Task: estimate the BEEF-vdW, on RPBE's structures result for the W6Mo (21-31) surface (space group R-3).
Answer: ΔE_CO* (BEEF-vdW) -1.67 eV

Task: estimate the BEEF-vdW, on RPBE's structures result for the NaPd6As4 (10-11) surface (space group P-6m2).
Answer: ΔE_CO* (BEEF-vdW) -1.07 eV